Computed values

At the RPBE on r2SCAN geometries level, vacancy-mediated Cd diffusion in Mo₃Al (space group Pm-3n, #223) (Mo-site substitutional–vacancy pair, vacancy also on the Mo site) (remark: not checked against measurements; an upper bound; activation energies built on it missed their lab check) shows an activation energy for migration in the [010] direction of 3.75 eV, an upper bound on the migration barrier for three-dimensional diffusion of 4.18 eV and an E_saddle,max (solute hops) − E_min (solute–vacancy pair) of 2.41 eV.

According to PBEsol on r2SCAN geometries, Au migration by the vacancy mechanism in Ti2AlC (space group P63/mmc) (on Al's site, paired with a vacancy of Al) (remark: not checked against measurements; activation energies built on it missed their lab check) has a barrier to migration parallel to the (001) plane of 0.94 eV and an E_saddle,max (solute hops) − E_min (solute–vacancy pair) of 0.32 eV.

At the HSE level, V_Ge-mediated Zr_Ge diffusion in rutile GeO₂ (path: the lowest for long-range travel along one line, charge -4) (remark: not checked against measurements) shows a migration energy ΔEm of 3.32 eV.

At the optB86b-vdW on r2SCAN geometries level, vacancy-mediated Ni diffusion in PtAl₂ (space group Fm-3m, #225) (Al-site substitutional–vacancy pair, vacancy also on the Al site) (remark: not checked against measurements; activation energies built on it missed their lab check) shows an activation energy for migration in the [110] direction of 1.11 eV, an upper bound on the migration barrier for three-dimensional diffusion of 1.12 eV and an E_saddle,max (solute hops) − E_min (solute–vacancy pair) of 1.11 eV.

At the HSE level, Ni migration by the interstitial mechanism in Cu2O (space group Pn-3m) (path: the lowest for long-range travel, charge +1) (remark: not checked against measurements) shows a migration energy ΔEm of 0.48 eV.

According to GGA-PBEsol, V_C-mediated N_C diffusion in rock salt TaC (space group Fm-3m, #225) (path: the lowest for long-range travel) (remark: not checked against measurements) has a migration energy ΔEm of 3.77 eV.

According to r²SCAN, diffusion of the pair of substitutional W and a vacancy on Cu sites in bulk θ-CuAl2 (remark: not checked against measurements; the defect's lowest form includes an antisite, and might come apart; a path might leave an antisite behind) has an activation barrier for migration of 1.02 eV.

According to RPBE on r2SCAN geometries, migration of the Ti interstitial in RuSi (space group Pm-3m, #221) (remark: not checked against measurements) has a migration energy for three-dimensional diffusion of 2.07 eV, a solution energy at the highest saddle point, relative to bulk Ti of 7.18 eV, an energy of the true interstitial relative to the lowest-energy configuration, in which it occupies a host site of 1.67 eV and an activation energy for migration as a true interstitial, with no stop on a host atom's site of 0.63 eV.

At the RPBE on r2SCAN geometries level, migration of the Ti interstitial in TaN (space group P-62m, #189) (remark: not checked against measurements) shows an activation energy for migration in the [001] direction of 0.98 eV and a migration energy for three-dimensional diffusion of 1.05 eV.

According to RPBE, diffusion of the Al self-interstitial along the coincidence interface of Al3Sc(111) with Ru(0001) (3:13 surface unit cells, twist angle 16.1°, in-plane strain in Ru of 2.7% and 2.7%) (remark: the same calculation in r2SCAN missed its lab check; an idealized interface; may depend on the cell's width; metastable, as the host can rebuild around the defect) has an energy barrier to migration along [10-1] of 0.90 eV, an energy barrier to migration along [-12-1] of 0.90 eV, a minimum migration barrier over directions, relative to the bulk value of 0.85 eV and a migration barrier in the easiest direction minus the bulk's, plus the segregation energy of -0.64 eV.

At the PBEsol on r2SCAN geometries level, migration of the Be interstitial in NbSi₂ (space group P6₂22, #180) (remark: not checked against measurements) shows an activation energy for migration in the [100] direction of 1.70 eV, a migration energy for three-dimensional diffusion of 2.07 eV and a solution energy at the highest saddle point, relative to bulk Be of 3.05 eV.

According to r²SCAN, migration of the Br interstitial in ZnO (path: the lowest for long-range travel, charge -1) (remark: not checked against measurements) has a migration energy ΔEm of 0.81 eV.

According to PBEsol on r2SCAN geometries, Zr migration by the vacancy mechanism in IrSi (space group Pnma) (on Ir's site, paired with a vacancy of Ir, axes b < a < c) (remark: not checked against measurements; activation energies built on it missed their lab check) has an activation energy for migration in the [010] direction of 2.63 eV, an upper bound on the migration barrier for three-dimensional diffusion of 3.30 eV and an E_saddle,max (solute hops) − E_min (solute–vacancy pair) of 2.63 eV.

At the PBEsol on r2SCAN geometries level, vacancy-mediated Li diffusion in HfC (space group Fm-3m, #225) (Hf-site substitutional–vacancy pair, vacancy also on the Hf site) (remark: not checked against measurements; activation energies built on it missed their lab check) shows a migration energy for three-dimensional diffusion of 5.24 eV and an E_saddle,max (solute hops) − E_min (solute–vacancy pair) of 2.49 eV.

According to optB86b-vdW on r2SCAN geometries, vacancy-mediated Si diffusion in V₂N (space group P-31m, #162) (V-site substitutional–vacancy pair, vacancy also on the V site) (remark: not checked against measurements; activation energies built on it missed their lab check) has an activation energy for migration in the [001] direction of 2.62 eV, an upper bound on the migration barrier for three-dimensional diffusion of 2.86 eV and an E_saddle,max (solute hops) − E_min (solute–vacancy pair) of 2.47 eV.

At the r²SCAN level, migration of the Sb interstitial in ZrN (space group Fm-3m, #225) (remark: not checked against measurements) shows a migration energy for three-dimensional diffusion of 3.26 eV, a solution energy at the highest saddle point, relative to bulk Sb of 15.16 eV, an energy of the true interstitial relative to the lowest-energy configuration, in which it occupies a host site of 3.08 eV and an activation energy for migration as a true interstitial, with no stop on a host atom's site of 0.22 eV.

At the RPBE level, the Ni vacancy on Ni/Si-terminated δ-Ni2Si(011) (unreconstructed surface, lowest-energy termination) (remark: the same calculation in r2SCAN missed its lab check on pure metals' adatoms; a lower path may exist; may depend on the cell's size; may not be converged with the cell's size; this ideal face wouldn't be stable in equilibrium) shows a migration energy barrier in the [100] direction of 1.39 eV and a migration barrier across [100] of 1.23 eV.

According to optB86b-vdW on r2SCAN geometries, vacancy-mediated Os diffusion in MoC (space group P-6m2, #187) (Mo-site substitutional–vacancy pair, vacancy also on the Mo site) (remark: not checked against measurements; activation energies built on it missed their lab check) has an activation energy for migration in the [001] direction of 3.45 eV, an upper bound on the migration barrier for three-dimensional diffusion of 4.20 eV and an E_saddle,max (solute hops) − E_min (solute–vacancy pair) of 2.74 eV.

At the PBEsol on r2SCAN geometries level, W migration by the vacancy mechanism in RhAl (space group Pm-3m) (on Rh's site, paired with a vacancy of Rh) (remark: not checked against measurements; activation energies built on it missed their lab check) shows a migration energy for three-dimensional diffusion of 3.68 eV and an E_saddle,max (solute hops) − E_min (solute–vacancy pair) of 3.68 eV.

At the HSE level, Ge migration by the interstitial mechanism in wurtzite BeO (space group P63mc) (path: the lowest for long-range travel within one plane, charge 0) (remark: not checked against measurements) shows a migration energy ΔEm of 0.86 eV.

At the r²SCAN level, diffusion of the Ti self-interstitial along the Σ13 (510)[001] symmetric tilt grain boundary in rock-salt TiN (remark: not checked against measurements; may depend on the cell's width) shows an energy barrier to migration along [1-50] of 5.79 eV, a minimum migration barrier over directions, relative to the bulk value of 0.68 eV and a migration barrier in the easiest direction minus the bulk's, plus the segregation energy of -8.34 eV.

At the RPBE level, diffusion of the pair of substitutional Zn and a vacancy on Si sites in bulk MnP-type NiSi (remark: not checked against measurements) shows an activation barrier for migration of 1.27 eV.

At the RPBE level, diffusion of the pair of substitutional Mg and a vacancy on Ni sites along the Σ3 (111)[1-10] symmetric tilt grain boundary in CsCl-type NiAl (remark: not checked against measurements; a path might leave an antisite behind; a lower path may exist) shows an energy barrier to migration along [1-10] of 2.32 eV, an energy barrier to migration along [11-2] of 2.32 eV, a minimum migration barrier over directions, relative to the bulk value of -0.10 eV and a migration barrier in the easiest direction minus the bulk's, plus the segregation energy of -0.86 eV.

According to HSE, migration of the Ti interstitial in cubic Y₂O₃ (space group Ia-3, #206) (path: the lowest for long-range travel, charge +2) (remark: not checked against measurements) has a migration energy ΔEm of 2.16 eV and a migration volume ΔVm = ∂Em/∂P of 3.9 Å3.

According to r²SCAN, migration of the Zn interstitial in RhSi (space group Pnma, #62) (b is the shortest and c the longest lattice vector) (remark: not checked against measurements) has an activation energy for migration in the [010] direction of 0.32 eV, a barrier to migration parallel to the (100) plane of 0.69 eV, a migration energy for three-dimensional diffusion of 1.43 eV and a solution energy at the highest saddle point, relative to bulk Zn of 2.79 eV.

According to optB86b-vdW on r2SCAN geometries, vacancy-mediated Li diffusion in V₂AlC (space group P6₃/mmc, #194) (Al-site substitutional–vacancy pair, vacancy also on the Al site) (remark: not checked against measurements; activation energies built on it missed their lab check) has a barrier to migration parallel to the (001) plane of 0.81 eV and an E_saddle,max (solute hops) − E_min (solute–vacancy pair) of 0.81 eV.

At the RPBE on r2SCAN geometries level, migration of the Pt interstitial in MoN (space group Pnma, #62) (axes b < c < a) (remark: not checked against measurements; the perfect host can distort, which makes this less sure) shows an activation energy for migration in the [010] direction of 2.82 eV, a barrier to migration parallel to the (100) plane of 3.12 eV, an upper bound on the migration barrier for three-dimensional diffusion of 3.42 eV, a solution energy at the highest saddle point, relative to bulk Pt of 10.14 eV, an energy of the true interstitial relative to the lowest-energy configuration, in which it occupies a host site of 1.56 eV and an activation energy for migration as a true interstitial, with no stop on a host atom's site of 1.91 eV.

According to r²SCAN, vacancy-mediated Pt diffusion in WC (space group P-6m2, #187) (C-site substitutional–vacancy pair, vacancy also on the C site) (remark: not checked against measurements; an upper bound; activation energies built on it missed their lab check) has a barrier to migration parallel to the (001) plane of 4.19 eV, an upper bound on the migration barrier for three-dimensional diffusion of 5.02 eV and an E_saddle,max (solute hops) − E_min (solute–vacancy pair) of 1.74 eV.

At the optB86b-vdW on r2SCAN geometries level, vacancy-mediated vanadium diffusion in RuAl (space group Pm-3m, #221) (Al-site substitutional–vacancy pair, vacancy also on the Al site) (remark: not checked against measurements; a lower, disordered structure isn't counted; a lower path may be missing; activation energies built on it missed their lab check) shows a migration energy for three-dimensional diffusion of 3.40 eV and an E_saddle,max (solute hops) − E_min (solute–vacancy pair) of 3.40 eV.

At the RPBE on r2SCAN geometries level, migration of the Ir interstitial in TiB₂ (space group P6/mmm, #191) (remark: not checked against measurements) shows a barrier to migration parallel to the (001) plane of 1.69 eV, an upper bound on the migration barrier for three-dimensional diffusion of 2.82 eV, an energy of the true interstitial relative to the lowest-energy configuration, in which it occupies a host site of 1.25 eV and an activation energy for migration as a true interstitial, with no stop on a host atom's site of 0.43 eV.

According to RPBE on r2SCAN geometries, vacancy-mediated Ir diffusion in MoSi₂ (space group I4/mmm, #139) (from substitutional Ir on the Si sublattice plus an Si vacancy, the most stable pair having Ir on an Mo site) (remark: not checked against measurements; an upper bound; activation energies built on it missed their lab check) has a barrier to migration parallel to the (001) plane of 1.18 eV and an upper bound on the migration barrier for three-dimensional diffusion of 3.33 eV.

At the RPBE on r2SCAN geometries level, Nb migration by the vacancy mechanism in W (space group Pm-3n) (on W's site, paired with a vacancy of W) (remark: not checked against measurements) shows an activation energy for migration in the [100] direction of 3.05 eV, an upper bound on the migration barrier for three-dimensional diffusion of 3.23 eV, an E_saddle,max (solute hops) − E_min (solute–vacancy pair) of 0.90 eV and an Eb(solute–vacancy), with Eb > 0 for attraction of 0.15 eV.